compound; case; theory; remark; result
Si(100)-(2×1) with coadsorbed OH and H (one pair per dimer, all OH along one edge of the dimer row); "band of the N-C stretch of CH2 bonded to C and N (mixed with the N-C stretch of CH3 bonded to N; skeletal bend at Hf bonded to three N and O; one mode per cell) at the reacting site after the step O-H* + Hf(NEtMe)4 → O-Hf(NEtMe)3* + HNEtMe, in-plane cell area of 1.2 nm²"; DFT (PBEsol); "not checked against measurements; the product may have lower forms"; infrared intensity I_⊥ (per cell, field perpendicular to the surface plane) 14 km/mol
amorphous HfO2 with a surface OH density of 6.7 nm⁻²; "band of the bend of OH bonded to two Hf (the 5th highest in wavenumber of 5 such; one mode per cell), in-plane cell area of 1.2 nm²"; DFT (PBEsol); "not checked against measurements; one small patch, and a learned potential made the glass; rough, from few k-points"; infrared band strength per cell, summed over the two in-plane axes 84 km/mol
(101) surface of α-cristobalite SiO2 with 4.9 Q³ silanols/nm²; "band of the skeletal bend at N bonded to two C and Hf (mixed with the torsion of CH3 bonded to N; Hf-N stretch of N bonded to two C and Hf; one mode per cell) at the reacting site after the step O-Hf(C5H5)(NMe2)2* → O-HfH(C5H5)(NMe2)* + MeN=CH2 (earlier: HfCp(NMe2)3 binds at O-H and loses NMe2 as HNMe2), in-plane cell area of 1.6 nm²"; r2SCAN+rVV10; "not checked against measurements; the product may have lower forms"; infrared intensity I_⊥ (per cell, field perpendicular to the surface plane) 1.2 km/mol
amorphous Al2O3 with 7.2 OH per nm²; "band of the bend of OH bonded to two Al (the 2nd highest in wavenumber of 6 such; one mode per cell), 1.1 nm² cell"; r2SCAN+rVV10; "not checked against measurements; one small patch, and a learned potential made the glass"; infrared intensity I_⊥ (per cell, field perpendicular to the surface plane) 0.0 km/mol
β-Si3N4(0001) with 6.0 NH2 and 6.0 NH per nm²; "band of the N-H stretch of weakly hydrogen-bonded NH bonded to two Si (one mode per cell) at the reacting site after the step N-MoF5* + NH3 → N-MoF4(NH2)* + HF (earlier: MoF6 binds at N-H and loses F as HF; one surface proton had also moved), 1.5 nm² cell"; DFT (PBEsol); "not checked against measurements; the product may have lower forms; rough, from few k-points"; infrared band strength per cell, summed over the two in-plane axes 100 km/mol
otherwise hydrogen-terminated Ge(110) surface; band of the antisymmetric deformation of SiH3 bonded to Ge (2 modes per cell) at the reacting site after the step SiH4(g) → SiH3* + H* (at two bonded surface atoms (bare Ge and bare Ge)), in-plane cell area of 1.4 nm²; r2SCAN+rVV10; "not checked against measurements; this method's intensities are noisy on Si and Ge, and weak ones by twofold or more; the product may have lower forms"; infrared intensity I_⊥ (per cell, field perpendicular to the surface plane) 3.2 km/mol
fluorinated hexagonal La2O3(0001), with 15.0 F per nm²; band of the La-F stretch of F bonded to three La (one mode per cell), in-plane cell area of 1.2 nm²; DFT (PBEsol); "not checked against measurements; one of several forms of this termination; less sure, as it couples to atoms that were held; rough, from few k-points"; infrared band strength per cell, summed over the two in-plane axes 200 km/mol
Si0.5Ge0.5(100), with OH on each dimer's Si and H on its Ge, on alternate sides of the row; band of the O-H stretch of OH bonded to Si (4 modes per cell), in-plane cell area of 1.2 nm²; DFT (PBEsol); "not checked against measurements; one random arrangement of the alloy; rough, from few k-points"; infrared band strength per cell, summed over the two in-plane axes 260 km/mol
NH2/H-terminated AlN(10-10) (one NH2 on each surface Al, one H on each surface N); band of the symmetric N-H stretch of weakly hydrogen-bonded NH2 bonded to Al (4 modes per cell) at the reacting site after the step N-H* + MoO2Cl2 → N-MoO2Cl* + HCl, in-plane cell area of 0.9 nm²; DFT (PBEsol); "not checked against measurements; the product may have lower forms; rough, from few k-points"; infrared band strength per cell, summed over the two in-plane axes 560 km/mol
Ru(0001) with no preadsorbed species; band of the umbrella of CH3 bonded to three Ru (one mode per cell) at the reacting site before the step Me* + H* → CH4 (earlier: CH4 dissociates at a bond to H), in-plane cell area of 1.0 nm²; DFT (PBEsol); not checked against measurements; infrared intensity I_⊥ (per cell, field perpendicular to the surface plane) 21 km/mol
hydroxylated monoclinic ZrO2(-111), with 2.3 terminal OH, 2.3 bridging OH and 2.3 H2O per nm²; band of the torsion of OH2 bonded to Zr (3 modes per cell), 1.3 nm² cell; rev-vdW-DF2; not checked against measurements; infrared intensity I_⊥ (per cell, field perpendicular to the surface plane) 29 km/mol